Calculated properties

r2SCAN+rVV10 run on otherwise clean InSb(110) surface, reaction C2H5* → H* + C2H4(g) (β-hydride elimination; the group's β H atom goes to a surface Sb atom that is three or more bonds from its site) at two bonded surface atoms (In-C2H5 and bare Sb), slab model with a 1.80 nm² lateral cell finished: d(H–Sb) at the TS (bond formed) = 1.76 Å, d(C–H) at the TS (bond cleaved) = 2.03 Å, TS bond length of the shorter of the two In–C bonds that are cleaved = 2.36 Å, transition-state interatomic distance of the In–C bond broken in the reaction, larger of two values = 3.01 Å, lower-bound estimate of the transition structure's imaginary frequency = 229 1/cm